Calculated properties

La5CSe4 (space group I4), S substituting for Se, 1 in 12 by rev-vdW-DF2 → density of states within about 0.4 eV of the Fermi level 0.426 states/eV per atom